Calculated properties

rev-vdW-DF2 run on elementary step SiH₂CH₃* + * → SiHCH₃* + H* on NbSi₂(10-12) with Si termination (remark: further bonds break past the saddle) finished: Si-H bond length in the transition state (breaking bond) = 2.02 Å, TS imaginary mode frequency with a frozen slab (absolute value) = 406 cm^-1, total net Bader charge of the adsorbed species in the TS geometry = -0.52 e, zero-point energy contribution to the forward activation barrier = -0.06 eV
r²SCAN+rVV10 run on a free-standing (111) film of 5 cation layers cut from monoclinic (P21/c) ZrO2, in-plane lattice relaxed, with areas as cut, bare (remark: not checked against measurements; rough) finished: triplet energy relative to the singlet = 4.5 eV
DFT-r2SCAN run on Pd at the Σ5 (210)[001] symmetric tilt grain boundary in bcc Mo, one solute atom per 0.89 nm² (remark: only its sign was checked against measurements) finished: Rice-Wang strengthening energy per solute atom (positive = strengthening, negative = embrittling), solute in its most stable site on either fracture surface = -0.94 eV, ΔW_sep (solute at its lowest-energy fracture-surface site) = -0.17 J/m^2
RPBE//r²SCAN+rVV10 run on otherwise clean Ge(001)-2×1, strained by −3.0% in its plane, reaction H* + H* → H2(g) (recombinative desorption) at neighbouring atoms of two dimers in one row (Ge-H and Ge-H), 2.41 nm² cell (remark: r2SCAN+rVV10 missed its lab check on barriers; a state with two lone dangling bonds may have a lower, spin-polarized form) finished: Ea = 0.92 eV, reverse reaction barrier relative to the adsorbed product state = 0.56 eV
a collision-limit estimate on r²SCAN-D4//PBE0-D3(BJ) run on the gas-phase reaction AlMe(NMe2)2 → AlMe(NMe2) + NMe2 (remark: not checked against measurements) finished: upper-bound log10 k(p→∞) at 200 °C, with k in s⁻¹ = -19.0, upper-bound log10 k(p→∞) at 300 °C, with k in s⁻¹ = -12.3, upper-bound log10 k(p→∞) at 400 °C, with k in s⁻¹ = -7.6
DFT-r2SCAN run on substitutional Ti on Si sites at the (113) twin boundary in C54 TiSi₂, 2.79 solutes/nm², a < b < c setting finished: nearest-neighbour Ti–Si spacing (minimum) = 2.68 Å, minimum Ti-Ti distance = 2.79 Å, QTAIM (Bader) atomic charge of the Ti solute = 1.12 e, grain boundary expansion relative to the clean boundary, measured along the boundary normal = 0.11 Å
DFT-r2SCAN run on amorphous InGaZnO4 (cooled at 270 K/ps), Zn atom (neighbours O at 1.82, 1.87 and 1.99 Å; nearest metal Zn at 2.90 Å; 2.66 Å from the defect) at interstitial H (charge +1; as a hydroxyl; nearest metals Zn at 2.3 Å, In at 2.6 Å, Ga at 2.6 Å, Zn at 2.7 Å and In at 3.0 Å) (remark: not checked against measurements; a learned potential made the glass; without the cell's charged background, about 0.2 eV higher per unit of positive charge; with the core hole its sign may differ) finished: Zn 1s binding energy shift without final-state effects, relative to the Zn average in the defect-free film = 0.70 eV, Zn 1s binding energy shift in the initial-state approximation, relative to the same atom without the defect = 0.48 eV
detailed balance with unit sticking on optB88-vdW//rev-vdW-DF2 run on adsorbed Ti(C₆H₆)₂ on the silicon-terminated (210) surface of TiSi (indexed with b < c < a) (remark: the same calculation in rev-vdW-DF2 missed its lab check on binding energies) finished: log₁₀ of the desorption rate coefficient in s⁻¹ at 200 °C = 5.5, log₁₀ of the desorption rate coefficient in s⁻¹ at 300 °C = 7.4, log₁₀ of the desorption rate coefficient in s⁻¹ at 400 °C = 8.7
dielectric-dependent range-separated hybrid r²SCAN run on F_ad on free-standing ML InSe (remark: the same atoms are lower as another defect; such values missed their lab check) finished: E(0/1+) - E_VBM = 1.67 eV, E_CBM - E(0/1+) = 1.51 eV, ε(+1/0) − E_vac = -5.28 eV, E(1-/0) - E_VBM = 1.82 eV, E_CBM - E(1-/0) = 1.36 eV, ε(0/-1) − E_vac = -5.12 eV
r²SCAN+rVV10//rev-vdW-DF2 run on reaction SiI3* → SiI2* + I* on Si-terminated ZrSi2(021) (axes c < a < b) (remark: not checked against measurements) finished: reaction energy at infinite separation of the adsorbed species = -1.00 eV
PBEsol + Boltzmann transport with a constant mean free path run on Cu₅Pd₅B₂ (No. 216), r2SCAN-relaxed structure (remark: the same calculation in r2SCAN missed its lab check; may not be converged) finished: ordinary low-field Hall coefficient RH at 295 K (negative for electrons) = -1.67 ×10⁻¹⁰ m³/C
RPBE//rev-vdW-DF2 run on SiHOC(CF₃)(CHC(CF₃)(O))/Ir(111) (remark: the same calculation in rev-vdW-DF2 missed its lab check) finished: formation energy relative to H₂O(g), CH₄(g), SiH₄(g), HF(g) and H₂(g) = 10.31 eV
TASK run on SiO₂ on a Si(110) substrate (model #2), Si dangling bond (backed by three Si, a centre of the Pb family) near the interface, in the silicon, 2.2 Å away from interface 2 (remark: one site in one model; shallow levels aren't counted) finished: energetically favored charge state with EF at the VBM of silicon = 0.00 e, equilibrium charge state at EF = EC in Si = -1 e
r²SCAN-D4//ωB97X-D3(BJ) run on gas-phase dissociative electron attachment e⁻ + SnMe(NMe2)2 → SnMe(NMe2)⁻ + NMe2 (remark: not checked against measurements) finished: thermodynamic threshold (T = 0 K) = 0.48 eV
DD-PBE0 on HSE06 geometries run on monoclinic hafnium oxide (No. 14), N_O, charge +2, spin 1/2, on the O site with 3 Hf at a mean 2.08 Å, about C1 symmetry, nucleus: N with 1 O at 1.39 Å and 2 Hf at 2.14 to 2.24 Å, part of the defect and with the most spin finished: a_iso(¹⁴N) = 32.3 MHz, nitrogen-14 anisotropic hyperfine parameter (A∥ − a)/2 = 40.2 MHz, ¹⁴N NQCC = -7.09 MHz, net spin within the atom's Voronoi cell = 0.777 electrons
r²SCAN+rVV10 run on amorphous Si₃N₄ with 4.3×10¹⁴ cm⁻² NH₂ and 4.3×10¹⁴ cm⁻² NH, reaction N-H* + Ru(chd)(CO)3 → N-Ru(CO)3(chd·H)* (Ru(chd)(CO)3 = tricarbonyl(1,3-cyclohexadiene)ruthenium), supercell area of 1.16 nm² (remark: its edge-sharing tetrahedra may be unusually reactive; one patch of a glass that a learned potential made; the slab has a lower form) finished: H-C distance of the bond formed in the reaction, in the product geometry = 1.19 Å, Ru-N distance of the bond formed in the reaction, in the product geometry = 2.09 Å
r²SCAN + T-matrix and Boltzmann transport run on zinc-blende GaSb (F-43m), Ge on Ga's site, charge +1, no free-carrier scattering, 1e20 defects/cm³ (remark: this method missed its lab check on dopants that give free carriers; the defect's scattering is probably a little low; the change in the bonds probably reaches beyond the atoms calculated) finished: lattice thermal conductivity at room temperature with defect scattering from force-constant changes only = 34.2 W/(m K)
r²SCAN-D4//ωB97X-D3(BJ) run on the gas-phase dissociation NbCl3 → NbCl2 + Cl (remark: not checked against measurements) finished: BDE at 0 K = 4.39 eV
optB86b-vdW run on 3L-MoS₂ in the AbA-BcB-CbC configuration, stacking sequence read from the bottom up, capital letters denote anions (remark: not checked against measurements) finished: calculated band gap Eg = 1.10 eV
scalar-relativistic ωB97M-V run on isolated neutral Al–Mn diatomic system, collision: head-on, energy: CM frame, electronic state: lowest found (remark: not checked against measurements) finished: distance of closest approach at 1000 eV = 0.4352 Å, distance of closest approach at 3000 eV = 0.2867 Å
harmonic transition-state theory on optB88-vdW//rev-vdW-DF2 run on elementary step SiH₃I* → SiH₃* + I* on the Si-terminated (011) surface of PtSi (axes b < a < c) (remark: the same calculation in rev-vdW-DF2 missed its lab check on barriers) finished: log10 of the rate constant of the forward reaction in s⁻¹ at 200 °C = 10.7, log10 of the rate constant of the forward reaction in s⁻¹ at 300 °C = 11.0, log10 of the rate constant of the forward reaction in s⁻¹ at 400 °C = 11.1, log10 of the backward rate constant in site⁻¹ s⁻¹ at 300 °C and unit coverages = -0.7, log10 of the reactive sticking coefficient at 300 °C = -0.5
transition-state theory on r²SCAN+rVV10 run on Si(100)-(2×1), with one NH2 and one H on each dimer, and every NH2 on the same side of the row, reaction N-H* + BCl3 → N-BCl2* + HCl (first ligand exchange), 1.18 nm² cell (remark: this method missed its lab check on barriers; the products lie above the transition state) finished: log10 of the rate constant (s⁻¹) for reaction from the adsorbed state at 100 °C = 9.2, log10 of the rate constant (s⁻¹) for reaction from the adsorbed state at 200 °C = 9.9, log10 of the rate constant (s⁻¹) for reaction from the adsorbed state at 300 °C = 10.4, log10 of the rate constant (s⁻¹) for reaction from the adsorbed state at 400 °C = 10.7
PBE0-D3(BJ)//ωB97X-D3(BJ) run on the gas-phase dissociative electron attachment e⁻ + SiMe(NC4H8) → SiMe⁻ + NC4H8, ligand: pyrrolidino (remark: not checked against measurements) finished: thermodynamic threshold (T = 0 K) = 2.92 eV
r²SCAN-D4//ωB97X-D3(BJ) run on dissociative electron attachment to gas-phase SiH(OH)₃ yielding Si(OH)₃⁻ + H (remark: not checked against measurements) finished: thermodynamic threshold (T = 0 K) = 2.79 eV